r2SCAN predicts that magnesium cadmium sulfide (Mg4CdS5) [P3m1, No. 156] has a spontaneous polarisation of 54.1 μC/cm², a switching barrier upper bound of 49.2 meV/atom, a polar well depth upper bound of 44.1 meV/atom, an ideal switching field upper bound of 20.5 MV/cm and a non-polar reference's energy above the crystal of 44.1 meV/atom.

r2SCAN predicts that intermetallic RuGa2 [Fddd, No. 70] has a rms displacement at 298 K (Ru, a) of 0.059 Å, a rms displacement at 298 K (Ru, b) of 0.058 Å, a rms displacement at 298 K (Ru, c) of 0.053 Å, a rms displacement at 298 K (Ga, a) of 0.072 Å, a rms displacement at 298 K (Ga, b) of 0.079 Å and a rms displacement at 298 K (Ga, c) of 0.065 Å.

r2SCAN + SOC predicts that holes in the valence band of barium strontium tin oxide (Ba4SrSn5O15) [P4/mmm, No. 123] has a Seebeck coefficient at 300 K (doping 1e+18 per cm³) of 681 μV/K, a Seebeck coefficient at 300 K (doping 1e+19 per cm³) of 484 μV/K, a Seebeck coefficient at 300 K (doping 1e+20 per cm³) of 299 μV/K and a Seebeck coefficient at 300 K (doping 1e+21 per cm³) of 135 μV/K.

r2SCAN predicts that Cl2 Eu7 F12 [P-6, No. 174] has a highest phonon frequency of 379 cm-1, a highest longitudinal phonon frequency at gamma of 379 cm-1, a mean phonon frequency of 192 cm-1, a Debye temperature of the mean phonon frequency of 368 K, a widest phonon gap of 0 cm-1 and a zero point energy of 35.6 meV/atom.